Simulation summary

chlorinated monoclinic HfO2(-111) surface at a Cl coverage of 9.2 nm⁻², reaction Hf* + Cl* + HCOOH(g) → Hf(HCOO)* + HCl(g) at a top Hf atom (originally bonded to 4 O and 3 Cl), periodic surface cell, 1.31 nm² in area; RPBE//r²SCAN+rVV10 (remark: not checked against measurements; a state may be metastable; includes the strain of a crowded layer; may include a rearrangement of the surface); reaction energy of the ligand's uptake: -2.07 eV
ScF3(100) at its fivefold site, reaction Sc(Me2amd)2* + F* + H(Me2amd)(g) → Sc(Me2amd)3* + HF(g) (Me2amd = N,N'-dimethylacetamidinate) at a top Sc atom (originally bonded to 5 F), 1.62 nm² cell; ωB97M-V//r²SCAN+rVV10 (remark: not checked against measurements; a state may be metastable; crowded by its periodic images; includes a rearrangement of the surface); reaction energy of the ligand's uptake: 0.80 eV
LaF3(0001), reaction La(HCOO)* + F* + HCOOH(g) → La(HCOO)2* + HF(g) at a top La atom (originally bonded to 9 F), periodic surface cell, 1.33 nm² in area; HSE06-D3(BJ)//r²SCAN+rVV10 (remark: not checked against measurements); reaction energy of the ligand's uptake: -0.25 eV
fluorinated (010)-oriented beta-phase Ga2O3, fluorine areal density 11.6×10¹⁴ cm⁻², reaction Ga* + F* + H2(g) → GaH* + HF(g) at a top Ga atom (originally bonded to 3 F and 2 O), periodic surface cell, 1.37 nm² in area; HSE06-D3(BJ)//r²SCAN+rVV10 (remark: not checked against measurements; a state may be metastable; the surface is metastable, as it has a lower form); reaction energy of the ligand's uptake: 0.49 eV